Simulation summary

According to r²SCAN+D4, NaHS(010) surface in P2_1/m, no. 11 (d_slab = 9.0 Å) (remark: doubtful: it includes the strain energy of another functional's geometry) has a surface energy of 0.4 J m⁻².
According to r²SCAN+D3(BJ), CsCl-type CdAg(110) surface (d_slab = 4.7 Å) (remark: doubtful: it includes the strain energy of another functional's geometry) has a surface energy of 1.0 J m⁻².
At the DFT (LDA) level, ordered AlP0.5As0.25Sb0.25(11-20) surface in R3m, no. 160 (d_slab = 10.1 Å) (remark: doubtful: it includes the strain energy of another functional's geometry) shows a surface energy of 0.8 J m⁻².
At the DFT-r2SCAN level, the (010) surface of Lu2AlGaB8 in Amm2 (9.2 Å film) shows a surface energy of 2.8 J m⁻².
At the optB88-vdW level, Al4TaTi(010) surface in Amm2, no. 38 (d_slab = 3.9 Å) (remark: doubtful: it includes the strain energy of another functional's geometry) shows a surface energy of 1.8 J m⁻².
According to r²SCAN+D3(BJ), the (11-20) surface of Cd3Zn2S3Se2 in R3m (4.0 Å film) (remark: doubtful: it includes the strain energy of another functional's geometry) has a surface energy of 0.4 J m⁻².
At the PET-OMat-S (machine-learned potential) level, Au2Ba(11-20) surface in P6/mmm, no. 191 (d_slab = 4.8 Å) shows a surface energy of 0.6 J m⁻².
At the DFT-r2SCAN level, Ni2CoSi6(001) surface in Immm, no. 71 (d_slab = 5.7 Å) (remark: doubtful: it includes the strain energy of another functional's geometry) shows a surface energy of 1.7 J m⁻².
At the DFT-PBEsol level, rutile GeO2(101) surface (d_slab = 9.7 Å) shows a surface energy of 1.6 J m⁻².
At the RPBE level, zinc-blende HgSe(110) surface in F-43m, no. 216 (d_slab = 6.6 Å) (remark: doubtful: it includes the strain energy of another functional's geometry) shows a surface energy of 0.1 J m⁻².
According to PET-OMat-S (machine-learned potential), the (11-20) surface of IrPd2NiSi2 in P3m1 (5.9 Å film) has a surface energy of 1.6 J m⁻².
According to DFT-PBEsol, the (110) surface of CoPtAgAl in F-43m (8.6 Å film) has a surface energy of 1.5 J m⁻².
At the DFT-PBE level, Bi2NiPd(10-10) surface in P-3m1, no. 164 (d_slab = 14.7 Å) shows a surface energy of 0.6 J m⁻².
At the DFT (LDA) level, PdPtSi2(010) surface in Pmn2_1, no. 31 (d_slab = 5.5 Å) shows a surface energy of 1.9 J m⁻².
According to DFT-PBEsol, fluorite-type ScH2(110) surface (d_slab = 6.7 Å) has a surface energy of 1.4 J m⁻².
In the lab, Zr (α (hcp), P63/mmc) shows a mean surface energy of 1.9 J/m². At the r²SCAN+rVV10 level, α-Zr(11-20) surface (d_slab = 9.6 Å) (remark: doubtful: it includes the strain energy of another functional's geometry) shows a surface energy of 1.9 J m⁻².
At the DFT-r2SCAN level, the (11-20) surface of In2AlNP2 in P3m1 (3.8 Å film) shows a surface energy of 0.6 J m⁻².
Experiment gives Ni (Fm-3m) a mean surface energy of 2.28 J/m². At the DFT-PBE level, fcc Ni(111) surface (d_slab = 4.0 Å) (remark: doubtful: it includes the strain energy of another functional's geometry) shows a surface energy of 1.9 J m⁻².
According to SevenNet-0 (machine-learned potential), CrTiO4(010) surface in Cmmm, no. 65 (d_slab = 13.0 Å) has a surface energy of 0.3 J m⁻².
At the DFT-PBEsol level, the (100) surface of BaAl2Te4 in I422 (4.2 Å film) shows a surface energy of 0.2 J m⁻².
Measurements on W (Im-3m) find a mean surface energy of 3 J/m². At the DFT-PBE level, bcc W(111) surface (d_slab = 6.4 Å) shows a surface energy of 3.7 J m⁻².
Experiment gives Pd (fcc, Fm-3m) a mean surface energy of 2.1 J/m². According to LDA (VWN), the (110) surface of Pd in Fm-3m (5.5 Å film) (remark: doubtful: it includes the strain energy of another functional's geometry) has a surface energy of 2.3 J m⁻².
At the MACE-MPA-0 (machine-learned potential) level, the (010) surface of HfZrO4 in Pc (5.0 Å film) shows a surface energy of 1.3 J m⁻².
According to PET-OMat-S (machine-learned potential), Co3Ir2(001) surface in Immm, no. 71 (d_slab = 12.9 Å) has a surface energy of 2.6 J m⁻².
At the PET-OMat-S (machine-learned potential) level, CsCl-type RuSi(110) surface in Pm-3m, no. 221 (d_slab = 6.2 Å) shows a surface energy of 1.6 J m⁻².
According to DFT-PBEsol, the (11-20) surface of wurtzite AlN in P63mc (7.8 Å film) has a surface energy of 2.4 J m⁻².
According to DFT-PBE, GaPdLi2(110) surface in F-43m, no. 216 (d_slab = 10.6 Å) has a surface energy of 1.0 J m⁻².
According to PET-OMat-S (machine-learned potential), Co3Fe(111) surface in Pm-3m, no. 221 (d_slab = 4.0 Å) has a surface energy of 2.1 J m⁻².
At the DFT-PBE level, CuRu3(11-20) surface in P-6m2, no. 187 (d_slab = 8.1 Å) shows a surface energy of 2.8 J m⁻².
According to DFT (LDA), BiRb3(0001) surface in P6_3/mmc, no. 194 (d_slab = 5.8 Å) (remark: doubtful: it includes the strain energy of another functional's geometry) has a surface energy of 0.2 J m⁻².
At the DFT-PBEsol level, Al3Cu(010) surface in R-3m, no. 166 (d_slab = 4.2 Å) shows a surface energy of 1.2 J m⁻².
According to PET-OMat-S (machine-learned potential), Al2GaRu2Pt(100) surface in Cmmm, no. 65 (d_slab = 6.4 Å) has a surface energy of 1.8 J m⁻².